| crystal | space group | system | functional | remark | result |
|---|---|---|---|---|---|
| reaction Rh(acac)(cod)* + O* → Rh(cyclo[CCH2CH2CHCHCH2CH2CH])(acac)* + OH* on Rh(100) | - | acac: acetylacetonate, cod: 1,5-cyclooctadiene | RPBE//rev-vdW-DF2 | - | activation energy relative to the separately adsorbed reactants 0.56 eV |
| amorphous Al2O3 capped with amorphous HfO2 | - | Al atom (bonded to 5 O at 1.78 to 1.98 Å; 6.4 Å from the defect's centre; 2.1 Å into the amorphous Al2O3 from the interface) at interstitial H (charge -1; 2.3 Å into the amorphous HfO2 from the interface) in a stack | r2SCAN ΔSCF on HSE06 geometries | atoms' shifts narrowly missed their lab check; one small model of the interface; the frozen core made Al's shifts 12% off in test molecules | Al 2p binding energy shift relative to the average inside the defect-free amorphous Al2O3 0.00 eV |
| monoclinic (P21/c) HfO2 with Y on 12.5% of the cation sites and compensating vacancies on 3.12% of the O sites, with the dopants clustered on neighbouring sites | - | unstrained Hf28Y4O62 supercell | PBEsol | not checked against measurements | E − E_Pca2_1 -42.3 meV per formula unit |
| single Cd impurity in porous organosilicate glass (SiCOH) with methyl groups numbering two-thirds of the Si atoms | - | net charge 0, mean of the cells | HSE06 on r2SCAN geometries | not checked against measurements; the glass is a bond-switching model | effective migration barrier over 10 Å, measured from the lowest site 0.04 eV |
| non-crystalline Ga2O3 | - | O atom (bonded to 3 Ga; 3.57 Å from the defect) at interstitial H (charge -1; as H on metal; nearest metals Ga at 1.7 Å, Ga at 1.8 Å, Ga at 2.6 Å, Ga at 2.9 Å and Ga at 3.2 Å) | r2SCAN | such values missed their lab check; a learned potential made the glass; usually not the lowest form at this charge | oxygen-17 quadrupolar coupling C_Q 4.78 MHz; quadrupole asymmetry parameter η 0.24 |
| layered hexagonal (held flat) GaN with Sr on 8.33% of the cation sites and Hf on 8.33% of the cation sites | - | stress-free, one quasi-random Ga40Sr4Hf4N48 cell | r2SCAN | not checked against measurements | total energy difference with respect to the wurtzite phase 390.5 meV per formula unit |
| BN in the cubic F-43m structure with 6.25% of the B atoms replaced by Mg (5.3×10²¹ cm⁻³) | - | neutral dopants on a regular lattice, r2SCAN cell of the dopant-free crystal, SOC off | HSE06 on r2SCAN geometries | not checked against measurements | εv − εF for the undoped host with a jellium background at matched hole concentration 0.564 eV |
| the reaction Co(iPr-amd)2* → Co(CH3CH(CH3)NC(CH2)NCH(CH3)CH3)(iPr-amd)* + H* on Si-terminated CoSi2(111) precovered with 16.1 Si per nm² | - | 1.49 nm² cell, iPr-amd: N,N'-diisopropylacetamidinate | r2SCAN+rVV10//rev-vdW-DF2 | the same calculation in rev-vdW-DF2 missed its lab check on clean surfaces' barriers; may be bound too weakly, as this method favours another spin | forward activation barrier from the adsorbed reactant 1.20 eV; apparent activation energy relative to the gas-phase reactant -0.08 eV |
| platinum adatom on ruthenium (10-10) | - | - | transition-state theory on PBEsol | the same calculation in r2SCAN+rVV10 missed its lab check on barriers | single-path hopping rate in the second most favourable direction at 25 °C 7e-10 s⁻¹; single-path hopping rate in the second most favourable direction at 100 °C 1.4e-05 s⁻¹; single-path hopping rate in the second most favourable direction at 250 °C 1.1 s⁻¹; single-path hopping rate in the second most favourable direction at 400 °C 550 s⁻¹ |
| bare Ge(100), with buckled dimers (p(2×2)) | - | one impact of a neutral 15 eV Ar atom, incident along the normal, aimed at a point 0.1 Å from the middle of the widest gap between the top atoms, on a line that passes 1.88 Å from Ge 1.6 Å below the top and 0.26 Å from Ge 3.0 Å below the top, slab at 0 K, depths below the host's highest atom, negative above it | r2SCAN molecular dynamics | one trajectory, not a mean | projectile's kinetic energy 49.8 fs into the simulation 1.60 eV; projectile's kinetic energy 67.3 fs into the simulation 1.39 eV; projectile's kinetic energy 106.3 fs into the simulation 2.76 eV; projectile's kinetic energy 124.3 fs into the simulation 2.91 eV; projectile's kinetic energy 142.3 fs into the simulation 3.05 eV; projectile's kinetic energy 178.3 fs into the simulation 3.12 eV |
| HCOOH(ads) → COOH(ads) + H(ads) on Mo(321) at a F precoverage of 10.8 nm⁻² | - | cell cross-section 1.11 nm^2 | harmonic transition-state theory on RPBE//rev-vdW-DF2 | the layer rearranges into a higher form than its reference, and a lower one may exist | log10 kb (s⁻¹ per site, unit coverages) at 300 °C 7.2 |
| perovskite BaTiO3 with 6 Ca for Ba and 6 Zr for Ti in 8 formula units | - | one quasi-random cell, stress-free, space group Cc, pseudocubic axes a ≤ b ≤ c | PBEsol on r2SCAN+rVV10 geometries | not checked against measurements | a-axis Born effective charge averaged over the O atoms -2.81 e; average Z*bb(O) -2.81 e; mean Born effective charge Z*cc of O -2.75 e |
| zinc-blende ZnS | F-43m, cubic | S-on-Zn antisite defect (S_Zn), overall spin moment 1 μB when the defect charge is +1, 0 μB when it is 0 | r2SCAN | one vibration describes it poorly; from an extrapolated curve; such values missed their lab check | Huang–Rhys factor in charge state +1, starting from the geometry of charge state 0 36 |
| regular O atom (as a self-trapping site) near the interface of SiO2 on the polar faces of 4H-SiC (model 3) | - | 1.0 Å into the amorphous SiO2 from interface 1, the Si face, (0001), of 4H-SiC against SiO2, at a site bonded to 2 Si, Fermi level at the VBM of 4H-SiC | HISS | one site in one model; not checked against measurements | formation energy from the neutral site as built, charge 0 0.00 eV |
| glassy Zn2SiO4 | - | reaction Si-O + HCl → Si-Cl + H-O of one molecule with one Si-O bond, at a 1.61 Å scissile bond chosen as representative, where the attacked silicon has 4 O ligands and the leaving oxygen binds 1 Si and 2 Zn at 108° and 143° to the bond | r2SCAN+rVV10 | this method missed its lab check on reaction energies; a learned potential made the glass; other bonds change too; the search is unsure in glasses with a metal; the molecule falls apart with no barrier; the attacked bond doesn't fully break; includes a lasting rearrangement of the glass | Gibbs free energy of reaction at 25 °C with each gas at 1 bar 1.49 eV; Gibbs free energy of reaction at 400 °C with each gas at 1 bar 2.08 eV; Gibbs free energy of reaction at 900 °C with each gas at 1 bar 2.83 eV |
| aminated monoclinic HfO2(001) covered with bridging NH2 (3.8 per nm²) and bridging OH (3.8 per nm²) | - | band of the rock of CH3 bonded to Si (the highest in wavenumber of 3 such; 3 modes per cell) at the reacting site after the step N-H* + SiMe3(NMe2) → N-SiMe3* + HNMe2, supercell cross-section 1.1 nm² | r2SCAN+rVV10 | not checked against measurements; the product may have lower forms | infrared intensity I⊥ (per cell, field perpendicular to the surface plane) 140 km/mol |
| glassy GeO2 | - | reaction Ge-O + HCl → Ge-Cl + H-O of one molecule with one Ge-O bond, TS for attack on Ge with 4 O ligands, at one bond of length 1.75 Å selected for a low transition state, leaving O attached to 2 Ge at 128° relative to the bond | r2SCAN+rVV10 | a learned potential made the glass; other bonds change too; the highest of 2 saddles; a higher saddle may lie on the way | Bader charge on Ge at the site of attack 2.45 e; partial charge (Bader) on the leaving O -1.28 e; Bader charge of the molecule-derived Cl -0.56 e; Bader charge q(H) of the transferred atom 0.69 e |
| Ruddlesden-Popper Sr4Ti3O10 with Sr-site Ca substitution (x = 1/2 per formula unit) | - | zero-stress equilibrium, P1 structure, high-symmetry RP parent axes a ≤ b | LDA | the same calculation in r2SCAN+rVV10 missed its lab check; the cell is polar, so this may be a frozen ferroelectric's response | soft TO mode frequency for E ∥ a 87 cm^-1; soft-mode wavenumber along b 134 cm^-1; frequency of the soft mode polarized along c 193 cm^-1; soft-mode fraction of the ionic dielectric tensor component ε_ion,aa 0.18; soft-mode dielectric strength normalised to the sum over all polar phonons (E ∥ b) 0.25; proportion of the ionic dielectric response along c arising from the soft phonon 0.16 |
| the gas-phase abstraction Al(CH3CH(CH3)O)(CH3)2 + CF3 → Al(CH3C(CH3)O)(CH3)2 + CHF3 | - | - | PBE0-D3(BJ)//ωB97X-D3(BJ) | the same calculation in ωB97M-V missed its lab check on activation energies | ΔH‡(298 K) relative to separated reactants on the doublet surface -3.8 kJ mol⁻¹ |
| Si3Ge (P-4m2) with In on 3.12% of the Ge sites (3.8×10²⁰ cm⁻³) | - | ordered alloy, periodic array of neutral dopants, at the undoped r2SCAN lattice, no spin-orbit coupling | HSE06 on r2SCAN geometries | not checked against measurements | band velocity renormalization v/v_undoped at the Fermi surface (corrected for Brillouin-zone folding) 0.94; unfolded spectral weight at the Fermi wave vector kF 75 %; contribution of indium orbitals to the band on the Fermi surface (FS) 7.3 %; pre-doping band weight on the replaced atom at EF 1.1 % |
| α-Al2O3 | R-3c, rhombohedral | N–Zn complex (N_O–Zn_Al), charge -1, spin 1/2, about C1 symmetry, nucleus: Al with 5 O at 1.89 to 1.95 Å and 1 N at 1.94 Å, 1.94 Å from the atom with the most spin | r2SCAN on HSE06 geometries | - | e²qQ/h of ²⁷Al -5.47 MHz; Voronoi spin population of the atom -0.003 electrons |
| the aqueous cleavage of the Si-Si bond of SiH(OSiH3)2-SiH3 (a cluster model of silicon's native oxide) by F⁻ with NH4⁺ | - | 3 further explicit waters, etchant at 1 mol/L, its parts already together, associative path | LC-ωPBE-D3(BJ)/SMD//B3LYP-D4 | this method missed its lab check | G(product complex) − G(separated reactants) at 25 °C -79.5 kJ mol⁻¹ |
| beta-Si3N4 | P6_3/m, hexagonal | Tc on the Si site (Tc_Si), overall spin moment 1 μB when the defect charge is 0, 0 μB when it is -1 | HISS | this method missed its lab check | (-1/0) acceptor level above the valence band 3.51 eV; (-1/0) acceptor level below the conduction band 3.12 eV |
| rutile TiO2 | P4_2/mnm, tetragonal | Tc on the Ti site (Tc_Ti), charge +2, spin 1/2, about C2 symmetry, nucleus: O with 3 Ti at 1.90 to 2.04 Å, 3.57 Å from the atom with the most spin, mean of 2 alike | r2SCAN on HSE06 geometries | the sign means little, as η is near 1 | quadrupolar coupling constant χ of oxygen-17 -1.36 MHz |
| the gas-phase dissociative ionization e⁻ + TiPh(OMe)3 → TiPh(OMe)2 + OCH3⁺ (rearranged) + 2 e⁻ | - | - | r2SCAN-D4//ωB97X-D3(BJ) | not checked against measurements | thermodynamic threshold (T = 0 K) 11.79 eV |
| oxygen vacancy (V_O) close to the interface of gallium-terminated GaAs(001) with HfO2 | - | 2.3 Å into the amorphous HfO2 from interface 2, the lower cation-terminated (001) face of GaAs against HfO2, at a site bonded to 3 Hf, Fermi level at the VBM of GaAs, against O2 molecules | HISS | one site in one model; the defect moves or rebonds away from this site; not converged with the cell's size; a lower structure may be missing; not checked against measurements | defect formation energy in charge state +2 1.91 eV |
| CH3CNCH3 on θ-CuAl2(101), Al/Cu termination | - | - | optB88-vdW//rev-vdW-DF2 | the same calculation in rev-vdW-DF2 missed its lab check | ΔEf (vs. CH4(g), NH3(g), H2(g)) 2.39 eV |
| near-surface diffusion of atomic O into the Cu(100) slab | - | O overlayer of areal density 5.1 nm⁻² (3 atoms per cell), most weakly held atom penetrating from its optimal site on the surface to its optimal site no more than 2.15 Å beneath it, remainder left adsorbed | r2SCAN+rVV10 on rescaled rev-vdW-DF2 geometries | not checked against measurements | overall energy barrier without zero-point correction 1.76 eV |
| adsorbed SiH2I on tetragonal WSi2(112) (Si termination, Si precoverage 14.5 nm⁻²) | - | cell cross-section 1.24 nm^2 | RPBE//rev-vdW-DF2 | the same calculation in rev-vdW-DF2 missed its lab check on clean surfaces; an adsorbed state may be short-lived; the search may have missed a lower arrangement of the layer | ΔEf (vs. SiH4(g), HI(g), H2(g)) -1.03 eV |
| amorphous InGaZnO4 with 6.9 OH per nm² | - | band of the Zr-Cl stretch of Cl bonded to Zr (one mode per cell) at the reacting site after the step O-ZrCl3* + H2O → O-ZrCl2(OH)* + HCl (earlier: ZrCl4 binds at O-H and loses Cl as HCl), 1.2 nm² cell | r2SCAN+rVV10 | one small patch, and a learned potential made the glass; other bonds also changed, which the equation doesn't show; the product may have lower forms | average length of the stretching bonds 2.363 Å; longitudinal interatomic force constant (Cartesian IFC) of the bond 13.4 eV/Å² |
| SiFI2 adsorbate on the Si termination of HfSi(210) (axis convention b < c < a) | - | - | rev-vdW-DF2 | - | net Bader charge of the adsorbate -0.72 e; adsorbate-induced work function change, one adsorbate per 1.07 nm² 0.43 eV; highest-frequency harmonic mode of the adsorbate 795 cm^-1 |
| NiSi | Pnma, orthorhombic | random substitution of silicon by tin, mean over directions with stationary atoms, defect-to-lattice-site ratio 12.0:100, or 24% of the silicon positions | LDA + Kubo-Greenwood on PBEsol geometries | - | ρ_res 28.1 μΩ·cm; specific residual resistivity of the defects ρ0/c 2.3 μΩ cm per % of sites |